Computed values

* Co3MoTi4 (110) surface (P4/mmm, tetragonal), 8.5 Å thick layer: PET-OMat-S (machine-learned potential) surface energy σ 1.89 J m⁻²
* Co5Al (P-62m), (10-10) surface, 14.9 Å film: SevenNet-0 (machine-learned potential) surface energy σ 2.19 J m⁻²
* Cr2RuV3 (101) surface (P4/mmm, tetragonal), 11.0 Å thick layer: LDA (remark: doubtful: it includes the strain energy of another functional's geometry) surface energy σ 3.74 J m⁻²
* Cu4Ga2ScZr (11-20) surface (P-6m2, hexagonal), 8.3 Å thick layer: PET-MAD-S 1.6 (machine-learned potential) surface energy σ 1.77 J m⁻²
* Pd5Rh (100) surface (Cmmm, orthorhombic), 7.7 Å thick layer: HISS (remark: doubtful: it includes the strain energy of another functional's geometry) surface energy σ 1.64 J m⁻²
* Al2B2CoMn2 (100) surface (Cmmm, orthorhombic), 7.1 Å thick layer: r2SCAN surface energy σ 2.68 J m⁻²
* Au2MgScSi2 (11-20) surface (P-6m2, hexagonal), 4.2 Å thick layer: PET-OMat-S (machine-learned potential) surface energy σ 1.15 J m⁻²
* B2 ScIr (Pm-3m), (110) surface, 11.3 Å film: PBEsol surface energy σ 2.02 J m⁻²
* Pu3Ga (Pm-3m), (311) surface, 4.0 Å film: PBEsol (remark: not the ground state) surface energy σ 1.46 J m⁻²
* SnTi2 (10-10) surface (P6_3/mmc, hexagonal), 16.3 Å thick layer: r2SCAN-L (remark: doubtful: it includes the strain energy of another functional's geometry) surface energy σ 1.66 J m⁻²
* La3Pd2Sn4 (010) surface (C2/m, monoclinic), 9.4 Å thick layer: SOGGA (remark: doubtful: it includes the strain energy of another functional's geometry) surface energy σ 1.13 J m⁻²
* Co3NbTi2 (001) surface (Imma, orthorhombic), 17.6 Å thick layer: MS-PBEl (remark: doubtful: it includes the strain energy of another functional's geometry) surface energy σ 2.51 J m⁻²